bilayer of α-In2Se3-type Al2Se3 (fourfold side down) in AbBcA AcCbA stacking, stacking order: bottom → top, anions: uppercase; HSE06-D3(BJ) on r2SCAN+rVV10 geometries (remark: not checked against measurements); electrostatic potential jump from the vacuum below to the vacuum above: -3900.5 mV
a bilayer of MoSSe (Se-Mo-S from the bottom) on MoSSe (S-Mo-Se from the bottom) in AbA BcB stacking, at +4% biaxial strain, sites lettered from the bottom, anions in capitals; optB86b-vdW (remark: not checked against measurements); electrostatic potential jump from the vacuum below to the vacuum above: -53.8 mV; interlayer shear frequency ωS in the rigid-layer model: 19.8 1/cm; ω_LBM (rigid layers): 32.4 1/cm; energy separation of the two uppermost valence bands at the K point: 61 meV; ΔV (electrostatic potential averaged over atomic sites, top layer − bottom layer): -51.6 mV
antiparallel bilayer MgI2 with AbC AcB stacking, stacking order: bottom → top, anions: uppercase; rev-vdW-DF2 (remark: not checked against measurements); electrostatic potential jump from the vacuum below to the vacuum above: 8.2 mV; interlayer shear frequency ωS in the rigid-layer model: 12.7 1/cm; ω_LBM (rigid layers): 25.9 1/cm; ΔV (electrostatic potential averaged over atomic sites, top layer − bottom layer): 7.2 mV
bilayer of BiTeCl (Te-Bi-Cl from the bottom) in AbC AbC stacking, stacking order: bottom → top, anions: uppercase; rev-vdW-DF2 (remark: not checked against measurements); electrostatic potential jump from the vacuum below to the vacuum above: -1961.2 mV; interlayer shear frequency ωS in the rigid-layer model: 14.2 1/cm; ω_LBM (rigid layers): 22.6 1/cm